{"compound": "Br2SZr2", "space_group": "R3m", "method": "r²SCAN+rVV10", "total magnetic moment per atom [μB/atom]": 0.00}